DFT results

When MgAg₂SiS₄ (I-42m) (at p = 1 GPa) is calculated with DFT (LDA), the lowest zone-center optical phonon frequency (negative if imaginary) is 50.22 cm⁻¹, the average electronic part of the relative permittivity is 6.341, the directionally averaged long-wavelength refractive index is 2.518 and the optical anisotropy Δn (ne − no) is 0.139.

When B₃GaN₄ (P3m1) is calculated with N12, the average volume per atom is 7.0 Å3/atom.

When LaWN3 (P21/m) is calculated with DFT-PBEsol, the E_form is -1.08 eV atom⁻¹.

When Mg₂RuGa (Imm2) is calculated with SCAN, the mean density of states in a window of roughly ±0.2 eV centred on EF is 0.225 states/eV per atom and the Fermi velocity averaged over the Fermi surface is 5.782 10⁵ m/s.

When Au5InSb (P4/mmm) is calculated with DFT-PBEsol, the mean density of states in a window of roughly ±0.2 eV centred on EF is 0.325 states/eV per atom.

When BaSrMgTe₃ (Cmcm) is calculated with PET-MAD-S 1.6 (machine-learned potential), the E_form is -1.74 eV atom⁻¹.

We ran r²SCAN+SOC on Ca2LaAlN (P4/mmm) and found that its E_form is -0.74 eV atom⁻¹.

We ran DFT-r2SCAN on Ba₂LuVO₆ (Fm-3m) and found that its calculated energy gap is 1.80 eV.

We ran DFT-r2SCAN on AgSb (Fm-3m) and found that its average volume per atom is 23.7 Å3/atom.

When SnGeSeTe (Pmn21) is calculated with rVV10, the lowest zone-center optical phonon frequency (negative if imaginary) is 14.90 cm⁻¹.

When Hg₄Se₃Te (R-3m) is calculated with DFT-HSE06, the E_form is -0.09 eV atom⁻¹.

We ran PET-OMat-S (machine-learned potential) on VWIrPt (Pmmm) and found that its lowest zone-center optical phonon frequency (negative if imaginary) is 66.95 cm⁻¹.